Calculated properties

bare ruthenium(0001), butyl(dimethylamino)dimethylsilane adsorbed, 1.01 nm² cell | transition-state theory on optB88-vdW//r2SCAN+rVV10 (remark: not checked against measurements; crowded by its periodic images) | Arrhenius parameter E_a of molecular desorption at 250 °C: 1.52 eV | log10 of the rate constant for non-dissociative desorption in s⁻¹ at 150 °C: 2.1 | log10 of the rate constant for non-dissociative desorption in s⁻¹ at 250 °C: 5.6 | log10 of the rate constant for non-dissociative desorption in s⁻¹ at 350 °C: 7.9 | log10 of the rate constant for non-dissociative desorption in s⁻¹ at 450 °C: 9.6
amorphous Si3N4 with surface densities of 4.3 NH2 and 4.3 NH per nm², bis(ethylcyclopentadienyl)ruthenium adsorbed on a full inhibitor layer of dichlorodimethylsilane (bound by SiMe2Cl2 + H* → SiC2H6Cl* + HCl; 2.6 per nm²), less one molecule per cell,, 1.16 nm² cell | transition-state theory on HSE06-D3(BJ)//r2SCAN+rVV10 (remark: not checked against measurements; one patch of a glass that a learned potential made; the slab has a lower form; with estimated vibrations) | Arrhenius parameter E_a of molecular desorption at 250 °C: 0.90 eV | log10 of the rate constant for non-dissociative desorption in s⁻¹ at 150 °C: 7.5 | log10 of the rate constant for non-dissociative desorption in s⁻¹ at 250 °C: 9.6 | log10 of the rate constant for non-dissociative desorption in s⁻¹ at 350 °C: 11.0
methylated amorphous SiO2 with 2.8 Si-CH3/nm² and 1.4 OH/nm² (model of SiOCH), hexamethyldisilazane adsorbed, 1.45 nm² cell | transition-state theory on r2SCAN+rVV10 (remark: not checked against measurements; one patch of a glass that a learned potential made; the slab may have a lower form) | Arrhenius parameter E_a of molecular desorption at 250 °C: 0.88 eV | log10 of the pre-exponential factor for molecular desorption in s⁻¹ at 250 °C: 18.8 | log10 of the rate constant for non-dissociative desorption in s⁻¹ at 150 °C: 8.3 | log10 of the rate constant for non-dissociative desorption in s⁻¹ at 250 °C: 10.4 | log10 of the rate constant for non-dissociative desorption in s⁻¹ at 350 °C: 11.7 | log10 of the rate constant for non-dissociative desorption in s⁻¹ at 450 °C: 12.7
TiN(100) (clean surface), MoO2Cl2 adsorbed on a full inhibitor layer of 1,3-dimethylimidazol-2-ylidene (bound by IMe → C5H7N2* + ½ H2; 3.4 per nm²), less one molecule per cell,, 1.78 nm² cell | transition-state theory on optB88-vdW//r2SCAN+rVV10 (remark: not checked against measurements; its electronic state is in doubt; with estimated vibrations) | Arrhenius parameter E_a of molecular desorption at 400 °C: 4.29 eV | log10 of the rate constant for non-dissociative desorption in s⁻¹ at 250 °C: -22.3 | log10 of the rate constant for non-dissociative desorption in s⁻¹ at 400 °C: -13.0 | log10 of the rate constant for non-dissociative desorption in s⁻¹ at 550 °C: -7.2